Computed values

1. gaseous ReO(NH2)⁺, quartet, cation of: amidooxorhenium: ωB97X-D3(BJ) internuclear separation R(Re–O) 1.651 Å, internuclear separation R(Re–N) 1.869 Å, angle N-Re-O 128 deg
2. pristine Si(001)(2×1), band of the bend of SiH bonded to Ge and two Si (2 modes per cell) at the reacting site after the step SiH3CH3(g) → SiH2CH3* + H* (at the two atoms of one dimer (bare Si and bare Ge)), cell area 2.4 nm²: DFT (PBEsol) (remark: not checked against measurements; the product may have lower forms) infrared band strength per cell for out-of-plane polarisation 0.2 km/mol
3. the Σ13 (320)[001] symmetric tilt grain boundary in bcc Ta: r2SCAN meta-GGA largest interstitial site radius, taken to the nearest atomic centre rather than the atom's surface 2.08 Å
4. methylated amorphous SiO2 with 2.8 Si-CH3/nm² and 1.4 OH/nm² (model of SiOCH), bis(ethylcyclopentadienyl)ruthenium adsorbed on a full inhibitor layer of HCOOH (bound by HCOOH + OH* → CHO2* + H2O; 1.4 per nm²), at a gas pressure of 10 Pa, in a 1.45 nm² simulation cell: transition-state theory on rev-vdW-DF2//r2SCAN+rVV10 (remark: not checked against measurements; one patch of a glass that a learned potential made; the slab may have a lower form; with estimated vibrations) log10 θeq of the intact molecule at 250 °C, neglecting reactions -9.3